Simulation summary

Calculations on a sheet of ZrAsBr with PW91 (remark: doubtful) yield an electron affinity of 3.58 eV. With revPBE+D3(BJ), we obtain for wurtzite InSb (space group P63mc) (+1% biaxial strain in the (11-20) plane) an energy relative to the unstrained cell of 1.586 meV/atom and a mean in-plane stress, positive in tension of 0.779 GPa.